DFT results

Crystal  Case  Functional  Remark  Result
NiCp(NO) adsorbed on Si-terminated NiSi2(111) precovered with 15.6 Si per nm²  1.15 nm² cell  optB88-vdW//rev-vdW-DF2  the same calculation in rev-vdW-DF2 missed its lab check on clean surfaces; the surface itself rearranges  adsorption energy (negative if bound) -1.77 eV; change in adsorption energy from the clean surface (positive if weaker) -0.06 eV
monolayer MoSe2 with an adsorbed Sb_5 cluster  unreacted with the surface  r2SCAN+rVV10  this method missed its lab check  energy of the heaped or upright form less the flat-lying form -0.93 eV